First-principles data

Within DFT-PBE, Rb₂ZrF₆ in P3̄m1 is found to have a static dielectric constant ε0 of 10.1.
Within PET-OMat-S (machine-learned potential), InGaN₂ in P3m1 ((101̄0) plane strained biaxially by +2%) is found to have a volume of 14.3 Å³/atom.
HgZn₃Se₂Te₂ in P3m1 was studied in DFT-PBE, where its volume equals 28.2 Å³/atom.
YSc₂Al₂P₅ in R3m was studied in MACE-MPA-0 (machine-learned potential), where its K0 equals 94 GPa.
AuCoAs₂ in P3̄m1 ((101̄0) plane strained biaxially by +3%) was studied in LAK (remark: doubtful: the cell's symmetry or starting geometry may have kept it from a lower structure), where its strain-induced change in total energy equals 0.564 meV per atom.
Be₃MnAu₃Hg in R3 ((0001) plane strained biaxially by -1.5%) was studied in DFT-PBEsol, where its volume equals 13.8 Å³/atom.
Cd₃SeTe₂ in P3m1 was studied in DFT-HSE06, where its calculated band gap Eg equals 1.21 eV.
HfTi₃O₈ in C2/m (under uniaxial strain of -3% in the [010] direction) was studied in DFT-PBEsol, where its directional harmonic mean hole mass ⟨1/mh*⟩⁻¹ equals 5.234 m_0, its strain-induced change in total energy equals 12.69 meV per atom and its uniaxial tensile stress (negative in compression) equals -12.51 GPa.
RuNi₃Cu₂Al₄ in P3m1 was studied in AM05, where its density of states within about 0.2 eV of the Fermi energy equals 0.489 states/eV per atom.
Within DFT-r2SCAN, Hf₂PtNiGe₂ in P4̄m2 ((001) plane strained biaxially by +2%) is found to have a volume of 18.2 Å³/atom.
TiSiO₄ in Cmmm was studied in DFT-PBE (remark: doubtful), where its lowest optical-branch frequency at the BZ center (negative for an imaginary mode) equals 25.84 cm-1, its average high-frequency dielectric constant equals 5.748 and its directionally averaged long-wavelength refractive index equals 2.397.
Within PET-OMat-S+D3(BJ) (machine-learned potential), cubic Sr₂MgWO₆ is found to have a volume of 12.6 Å³/atom.